{"formula": "P-4m2 AlInP2(100) [zincblende (110)] covered by P-4m2 Si3Ge(112) [diamond structure (110)], coincidence cell 2", "xc": "r²SCAN+rVV10 with dielectric-dependent hybrid r²SCAN band edges", "remark": "not checked against measurements", "valence band step from AlInP2 to Si3Ge [eV]": 0.89, "conduction band step from AlInP2 to Si3Ge [eV]": -0.68}
{"formula": "Pnma GdScO3(100) covered by Pnma NdGaO3(100)", "xc": "r²SCAN+rVV10 with HSE06 band edges", "remark": "4f levels left out", "valence band step from GdScO3 to NdGaO3 [eV]": -0.15, "conduction band step from GdScO3 to NdGaO3 [eV]": -0.76}
{"formula": "Pmc21 AlInN2(010) [wurtzite (10-10)] on R-3m SrZrN2(10-14)", "xc": "r²SCAN+rVV10 with HSE06 band edges", "valence band step from SrZrN2 to AlInN2 [eV]": -0.59, "conduction band step from SrZrN2 to AlInN2 [eV]": 0.78}
{"formula": "Pca2_1 ZrO2(100) covered by P2/c InTaO4(010)", "xc": "r²SCAN+rVV10 with HSE06 band edges", "valence band step from ZrO2 to InTaO4 [eV]": -0.28, "conduction band step from ZrO2 to InTaO4 [eV]": -0.42}
{"formula": "P-3m1 TiS2(0001) covered by R-3m RbLaSe2(0001)", "xc": "r²SCAN+rVV10 with HSE06 band edges", "valence band step from TiS2 to RbLaSe2 [eV]": 0.09, "conduction band step from TiS2 to RbLaSe2 [eV]": 2.35}
{"formula": "Cmc2_1 SrBi2Ta2O9(100) covered by Pnma BaCO3(101)", "xc": "r²SCAN+rVV10 with HSE06 band edges", "valence band step from SrBi2Ta2O9 to BaCO3 [eV]": 0.37, "conduction band step from SrBi2Ta2O9 to BaCO3 [eV]": 2.90}
{"formula": "F-43m AlSb(110) on I-42d AgGaTe2(110)", "xc": "r²SCAN+rVV10 with HSE06 band edges", "remark": "not checked against measurements", "valence band step from AgGaTe2 to AlSb [eV]": 0.13, "conduction band step from AgGaTe2 to AlSb [eV]": 0.62}
{"formula": "I-42d ZnGeP2(100) covered by P6_3mc ZnO(11-20)", "xc": "r²SCAN+rVV10 with HSE06 band edges", "valence band step from ZnGeP2 to ZnO [eV]": -1.58, "conduction band step from ZnGeP2 to ZnO [eV]": -0.93}
{"formula": "Fd-3m Co3O4(110) covered by Fm-3m CaF2(110)", "xc": "r²SCAN+rVV10 with HSE06 band edges", "valence band step from Co3O4 to CaF2 [eV]": -3.59, "conduction band step from Co3O4 to CaF2 [eV]": 2.70}
{"formula": "P-4m2 AlInP2(100) [zincblende (110)] covered by P-4m2 InGaP2(112) [zincblende (110)], coincidence cell 3", "xc": "hybrid DFT (HSE06)", "remark": "not checked against measurements", "valence band step from AlInP2 to InGaP2 [eV]": 0.24, "conduction band step from AlInP2 to InGaP2 [eV]": -0.15}
{"formula": "R3m InSe(0001) covered by R-3m Al4C3(0001)", "xc": "r²SCAN+rVV10 with HSE06 band edges", "valence band step from InSe to Al4C3 [eV]": 0.24, "conduction band step from InSe to Al4C3 [eV]": 1.26}
{"formula": "P4_2/mnm TiO2(110) covered by R-3m RbNdO2(10-14)", "xc": "r²SCAN+rVV10 with HSE06 band edges", "remark": "4f levels left out", "valence band step from TiO2 to RbNdO2 [eV]": 0.27, "conduction band step from TiO2 to RbNdO2 [eV]": 1.68}